Computed values

r²SCAN run on Sc4C2BiP in P-6m2, #187 finished: unscreened free-carrier plasma energy ħω_p = 4.42 eV, lowest principal unscreened plasma frequency = 0.09 eV, energy of the lowest plasmon mode = 13.57 eV, absorptance averaged over the solar spectrum in the opaque limit = 49 %, luminous transmittance of a 10 nm thick film = 30 %, energy width ΔE of the hyperbolic window = 1.07 eV
r²SCAN run on Ca2Pt4InSb3 in P-4m2, #115 finished: unscreened free-carrier plasma energy ħω_p = 4.80 eV, lowest principal unscreened plasma frequency = 4.54 eV, energy of the lowest plasmon mode = 13.32 eV, LSPR quality factor −ε′/ε″ (λ = 633 nm) = 0.35, absorptance averaged over the solar spectrum in the opaque limit = 42 %, luminous transmittance of a 10 nm thick film = 39 %
r²SCAN run on Sc4Pd3Cu in P4/mmm finished: unscreened free-carrier plasma energy ħω_p = 5.38 eV, lowest principal unscreened plasma frequency = 3.68 eV, energy of the lowest plasmon mode = 11.70 eV, LSPR quality factor −ε′/ε″ (λ = 633 nm) = 0.91, absorptance averaged over the solar spectrum in the opaque limit = 37 %, luminous transmittance of a 10 nm thick film = 58 %
r²SCAN run on Mg4RhAu2 in R-3m, #166 finished: unscreened free-carrier plasma energy ħω_p = 5.35 eV, lowest principal unscreened plasma frequency = 4.64 eV, energy of the lowest plasmon mode = 8.90 eV, LSPR quality factor −ε′/ε″ (λ = 633 nm) = 0.49, absorptance averaged over the solar spectrum in the opaque limit = 33 %, luminous transmittance of a 10 nm thick film = 26 %
r²SCAN run on FeNiGa in P3m1, #156 finished: unscreened free-carrier plasma energy ħω_p = 5.93 eV, lowest principal unscreened plasma frequency = 5.81 eV, energy of the lowest plasmon mode = 15.44 eV, LSPR quality factor −ε′/ε″ (λ = 633 nm) = 0.12, absorptance averaged over the solar spectrum in the opaque limit = 41 %, luminous transmittance of a 10 nm thick film = 31 %
r²SCAN run on TiMnGa in P63/mmc finished: unscreened free-carrier plasma energy ħω_p = 3.77 eV, lowest principal unscreened plasma frequency = 3.20 eV, energy of the lowest plasmon mode = 16.31 eV, absorptance averaged over the solar spectrum in the opaque limit = 46 %, luminous transmittance of a 10 nm thick film = 24 %, energy width ΔE of the hyperbolic window = 0.00 eV
r²SCAN run on NbCo2Zn in P4/mmm, #123 finished: unscreened free-carrier plasma energy ħω_p = 3.43 eV, energy of the lowest plasmon mode = 14.31 eV, absorptance averaged over the solar spectrum in the opaque limit = 44 %, luminous transmittance of a 10 nm thick film = 19 %, average imaginary part of the interband relative permittivity (800–2500 nm) = 35
r²SCAN run on LaRh3Si2 in P6/mmm, #191 finished: unscreened free-carrier plasma energy ħω_p = 4.80 eV, lowest principal unscreened plasma frequency = 2.82 eV, energy of the lowest plasmon mode = 16.24 eV, absorptance averaged over the solar spectrum in the opaque limit = 41 %, luminous transmittance of a 10 nm thick film = 26 %, energy width ΔE of the hyperbolic window = 0.08 eV
r²SCAN run on Mn2CuGa4 in I4/mmm, #139 finished: unscreened free-carrier plasma energy ħω_p = 5.65 eV, lowest principal unscreened plasma frequency = 5.58 eV, energy of the lowest plasmon mode = 14.93 eV, LSPR quality factor −ε′/ε″ (λ = 633 nm) = 0.07, absorptance averaged over the solar spectrum in the opaque limit = 38 %, luminous transmittance of a 10 nm thick film = 28 %
r²SCAN run on Sc2CuSb in Amm2, #38 finished: unscreened free-carrier plasma energy ħω_p = 3.05 eV, lowest principal unscreened plasma frequency = 2.53 eV, energy of the lowest plasmon mode = 14.68 eV, absorptance averaged over the solar spectrum in the opaque limit = 54 %, luminous transmittance of a 10 nm thick film = 30 %, energy width ΔE of the hyperbolic window = 0.00 eV
r²SCAN run on DyNi4As2 in P42/mnm, #136 finished: unscreened free-carrier plasma energy ħω_p = 2.94 eV, lowest principal unscreened plasma frequency = 2.56 eV, energy of the lowest plasmon mode = 18.79 eV, LSPR quality factor −ε′/ε″ (λ = 633 nm) = 0.16, absorptance averaged over the solar spectrum in the opaque limit = 44 %, luminous transmittance of a 10 nm thick film = 34 %
r²SCAN run on Sr2IrO4 in I4/mmm, #139 finished: unscreened free-carrier plasma energy ħω_p = 2.68 eV, lowest principal unscreened plasma frequency = 0.19 eV, energy of the lowest plasmon mode = 1.48 eV, extent of the optically clear region above the plasmon energy = 0.93 eV, absorptance averaged over the solar spectrum in the opaque limit = 71 %, luminous transmittance of a 10 nm thick film = 91 %
r²SCAN run on Y2Ag in Pnma finished: unscreened free-carrier plasma energy ħω_p = 2.01 eV, lowest principal unscreened plasma frequency = 1.84 eV, energy of the lowest plasmon mode = 11.49 eV, LSPR quality factor −ε′/ε″ (λ = 633 nm) = 0.17, absorptance averaged over the solar spectrum in the opaque limit = 46 %, luminous transmittance of a 10 nm thick film = 34 %
r²SCAN run on Sr2Pt4AgGe3 in P-4m2, #115 finished: unscreened free-carrier plasma energy ħω_p = 4.55 eV, lowest principal unscreened plasma frequency = 3.74 eV, energy of the lowest plasmon mode = 12.87 eV, LSPR quality factor −ε′/ε″ (λ = 633 nm) = 0.60, absorptance averaged over the solar spectrum in the opaque limit = 39 %, luminous transmittance of a 10 nm thick film = 40 %
r²SCAN run on YNi4As2 in R-3m, #166 finished: unscreened free-carrier plasma energy ħω_p = 4.01 eV, lowest principal unscreened plasma frequency = 2.11 eV, energy of the lowest plasmon mode = 17.94 eV, LSPR quality factor −ε′/ε″ (λ = 633 nm) = 0.16, absorptance averaged over the solar spectrum in the opaque limit = 43 %, luminous transmittance of a 10 nm thick film = 38 %
r²SCAN run on Zr2Ir2Ga in C2/c, #15 finished: unscreened free-carrier plasma energy ħω_p = 3.26 eV, lowest principal unscreened plasma frequency = 2.45 eV, energy of the lowest plasmon mode = 15.50 eV, absorptance averaged over the solar spectrum in the opaque limit = 43 %, luminous transmittance of a 10 nm thick film = 23 %, energy width ΔE of the hyperbolic window = 0.00 eV